formula, system, theory, remark, slope of the formation energy with tensile biaxial strain in the (001) plane (charge 0) [meV/%], slope of the formation energy with tensile strain under uniaxial stress along [100] (charge 0) [meV/%]
monoclinic hafnium(IV) oxide, "oxygen-site fluorine, global-minimum configuration found for each charge state", HSEsol, the supercell may bias an open shell's anisotropy; not checked against measurements, -20, -36